Calculated properties

Zr₃C₂Sb (No. 194) was studied in r2SCAN, where its shear modulus μ equals 86.4 GPa, its Young's modulus equals 220 GPa, its Poisson's ratio equals 0.27, its ρ equals 7.11 g/cc, its bulk modulus equals 162 GPa and its universal elastic anisotropy index equals 0.24.
Ba₇In₁₃ (No. 164) was studied in r2SCAN, where its shear modulus μ equals 22.3 GPa, its Young's modulus equals 55.2 GPa, its Poisson's ratio equals 0.24, its ρ equals 6.30 g/cc, its bulk modulus equals 35.2 GPa and its universal elastic anisotropy index equals 0.10.